alpha-B2O3 in P3121, (10-10) surface, ending in BO (out of BO2) over BO, O, O, BO, B, BO2 and O and, on the other side, ending in B over O (out of BO2) and O by r²SCAN => average surface energy 0.55 J/m^2, height of occupied surface states above the valence-band maximum (VBM) 0.27 eV, directionally averaged mean tensile surface stress f -2.1 N/m; vs lab value: B2O3 (phase not stated): mean surface energy = 0.096 J/m² (solid)
Cu5Sn2Te7(001) surface in C2, Cu termination above Te and, on the other side, Te termination above Cu by r2SCAN+rVV10 => average surface energy 0.57 J/m^2, directionally averaged mean tensile surface stress f 0.2 N/m
Sr2AuGa7(001) surface in P4mm, Ga termination above 2 Ga and Au and, on the other side, Sr termination above Ga by r²SCAN => average surface energy 1.01 J/m^2, directionally averaged mean tensile surface stress f 0.1 N/m
Na2Ba2B10O17(OH)2(201) surface in C2, a half-occupied layer of Na2O2 termination above B by r²SCAN => average surface energy 0.67 J/m^2, height of occupied surface states above the valence-band maximum (VBM) 0.29 eV, directionally averaged mean tensile surface stress f -0.2 N/m
Mo2Si(110) surface in I4/mcm, 2 Mo termination above Mo and, on the other side, Mo termination above 2 Si by r²SCAN => average surface energy 2.83 J/m^2, directionally averaged mean tensile surface stress f 0.2 N/m
AgCuZnSiTe4(101) surface in I-4, a half-occupied layer of Zn termination above Te by r2SCAN+rVV10 => average surface energy 0.46 J/m^2, directionally averaged mean tensile surface stress f 0.0 N/m
Fe5Al2Si in I4/mmm, (001) surface, ending in 2 Fe over FeSi and, on the other side, ending in 2 Al over 2 Fe by r²SCAN => average surface energy 2.18 J/m^2, directionally averaged mean tensile surface stress f 2.8 N/m
NbCoRuZn(111) surface in F-43m, Zn termination above Ru and, on the other side, Co termination above Nb by r²SCAN => average surface energy 2.65 J/m^2, directionally averaged mean tensile surface stress f -0.4 N/m
MnFeCo2(001) surface in P4/mmm, Co termination above Fe and, on the other side, Mn termination above Co by r²SCAN => average surface energy 2.35 J/m^2, directionally averaged mean tensile surface stress f 2.1 N/m
YNi6Si6(100) surface in P-4b2, 2 Y termination above Ni and, on the other side, Ni termination above Si, Si, Ni and NiSi by r²SCAN => average surface energy 1.80 J/m^2, directionally averaged mean tensile surface stress f 2.1 N/m
PdSn2 in I41/acd, (101) surface, ending in Sn over 2 Sn and Pd and, on the other side, ending in Sn over Pd by r²SCAN => average surface energy 0.70 J/m^2, directionally averaged mean tensile surface stress f 0.5 N/m
Ca2BeSi2O7 in P-421m, (110) surface, ending in Ca over 2 O and, on the other side, ending in SiO over 2 O by r²SCAN => average surface energy 1.28 J/m^2, height of occupied surface states above the valence-band maximum (VBM) 0.41 eV, depth of empty surface states below the conduction band minimum 0.91 eV, directionally averaged mean tensile surface stress f -0.4 N/m